Task: estimate the HSE06 result for the Ni interstitial (Ni_i) in rutile magnesium difluoride (remark: a lower state may be missing; this method missed its lab check).
Answer: max. stable charge state q 2 e and minimum stable charge q_min -1 e

Q: What does DD-RSH-CAM give for Au at the Al position (Au_Al) in ordered Ga0.125Al0.875N in Cm (chemically ordered alloy, 2a site, 4 N neighbors, mean bond length 1.90 Å) (remark: a charge may not be stable; a further charge may be stable)?
A: The max. stable charge state q is 4 e.

Q: What does r2SCAN+rVV10 with HSE06 band edges give for Sc at the Ge position (Sc_Ge) in ordered GeSe0.25S0.75 in P-1 (chemically ordered alloy, 2i site, 3 S neighbors, mean bond length 2.44 Å) (remark: a further charge may be stable; this method missed its lab check)?
A: The max. stable charge state q is 1 e and the minimum stable charge q_min is 0.00 e.

Task: estimate the HSE06 result for the N interstitial (N_i) in rhombohedral lanthanum aluminium oxide in R-3c (remark: a lower state may be missing; a further charge may be stable; this method missed its lab check).
Answer: max. stable charge state q 3 e

Task: estimate the r2SCAN with HSE06 band edges result for Mn at the Ti position (Mn_Ti) in tetragonal lead(II) titanate (remark: a charge may not be stable; this method missed its lab check).
Answer: max. stable charge state q 1 e

Task: estimate the dielectric-dependent range-separated hybrid r2SCAN result for Sb-for-Hf substitution in a freestanding 1T-phase HfS2 monolayer.
Answer: upper limit of the stable charge-state range 1 e and most negative thermodynamically stable charge -1 e

Task: estimate the HSE06 result for the Pd interstitial (Pd_i) in orthorhombic tritantalum pentanitride (remark: a lower state may be missing; a further charge may be stable; this method missed its lab check).
Answer: max. stable charge state q 2 e and minimum stable charge q_min 0.00 e

Task: estimate the r2SCAN+rVV10 with HSE06 band edges result for Ag at the Al position (Ag_Al) in ordered AlSb0.75As0.25 in P-43m (ordered alloy).
Answer: max. stable charge state q 0.00 e and minimum stable charge q_min -2 e

Task: estimate the r2SCAN with HSE06 band edges result for the P interstitial (P_i) in ordered Ga0.875Al0.125As in F-43m (ordered alloy) (remark: a lower state may be missing).
Answer: max. stable charge state q 1 e and minimum stable charge q_min -1 e

Q: What does r2SCAN+rVV10 with HSE06 band edges give for Cu at the Al position (Cu_Al) in ordered Ga0.5Al0.5Sb in P-4m2 (ordered alloy) (remark: a charge may not be stable; this method missed its lab check)?
A: The max. stable charge state q is 0.00 e.

Task: estimate the DD-RSH-CAM result for Y at the Zn position (Y_Zn) in ordered Mg0.125Zn0.875Se in F-43m (ordered alloy, Wyckoff position 4b, coordinated by 4 Se at an average distance of 2.47 Å) (remark: this method missed its lab check).
Answer: max. stable charge state q 1 e and minimum stable charge q_min 0.00 e

Q: What does DD-RSH-CAM give for the Li interstitial (Li_i) in ordered In0.25Al0.75As in P-43m (ordered alloy) (remark: a lower state may be missing; this method missed its lab check)?
A: The max. stable charge state q is 1 e and the minimum stable charge q_min is 0.00 e.

Task: estimate the DD-RSH-CAM result for Ag at the In position (Ag_In) in ordered In0.5Al0.5P in P-4m2.
Answer: max. stable charge state q 1 e and minimum stable charge q_min -2 e

Task: estimate the DD-RSH-CAM result for Re at the Mg position (Re_Mg) in ordered Mg0.5Zn0.5O in Pmc21 (ordered alloy).
Answer: max. stable charge state q 4 e and minimum stable charge q_min -1 e

Q: What does r2SCAN with HSE06 band edges give for vanadium at the Zn position in ordered Mg0.25Zn0.75Se in P-43m (ordered alloy) (remark: a further charge may be stable; this method missed its lab check)?
A: The max. stable charge state q is 1 e and the minimum stable charge q_min is 0.00 e.

Task: estimate the DD-RSH-CAM result for the Zn interstitial (Zn_i) in CdTe (cadmium(II) telluride) (remark: a further charge may be stable; a lower state may be missing; this method missed its lab check).
Answer: max. stable charge state q 2 e and minimum stable charge q_min 0.00 e

Q: What does HSE06 give for As on Ga's site in GaAl3P4 in P-43m (an ordered alloy)?
A: The max. stable charge state q is 2 e and the minimum stable charge q_min is 0.00 e.

Q: What does HSE06 give for Sn at the S position (Sn_S) in ordered ZnSe0.25S0.75 in P-43m (ordered alloy) (remark: a further charge may be stable)?
A: The max. stable charge state q is 4 e.

Task: estimate the HSE06 result for Mo at the Zr position (Mo_Zr) in monoclinic zirconium(IV) oxide in P21/c.
Answer: max. stable charge state q 2 e and minimum stable charge q_min -1 e

Q: What does HSE06 give for Bi on Hf's site in HfZrO4 in P21 (an ordered alloy) (remark: this method missed its lab check)?
A: The max. stable charge state q is 1 e and the minimum stable charge q_min is -1 e.

Q: What does r2SCAN+rVV10 with HSE06 band edges give for Be at the Mo position (Be_Mo) in 3R-moly disulfide (remark: a further charge may be stable)?
A: The max. stable charge state q is 0.00 e.

Task: estimate the HSE06 result for Re at the Ta position (Re_Ta) in LiNbO3-type lithium metatantalate.
Answer: max. stable charge state q 2 e

Q: What does HSE06 give for vanadium (V, which isn't a vacancy) on As's site in As2Se3 in C2/m (on the 4i site with 6 Se neighbours at a mean 2.68 Å) (remark: a further charge may be stable; this method missed its lab check)?
A: The max. stable charge state q is 0.00 e and the minimum stable charge q_min is -1 e.